Computed values

| Compound | Symmetry | Functional | Result |
|---|---|---|---|
| tetragonal O<sub>9</sub>Pb<sub>3</sub>Ti<sub>2</sub>Zr | No. 123 | DFT-PBEsol | effective mass of electrons 0.72 m_e |
| triclinic BaBiS<sub>3</sub> | No. 2 | DFT-PBEsol | mass density 5.400 g cm⁻³; average distance from each atom to its closest neighbor 2.731 Å; lattice parameter along the a axis 6.315 Å; unit-cell edge length b 7.508 Å; lattice constant c 7.521 Å; avg. NN distance at the S site (2 neighbors) 2.694 Å |